Calculated properties

Na2InPS4 (I-42m)
functional: DFT-LDA
calculated band-gap energy: 2.26 eV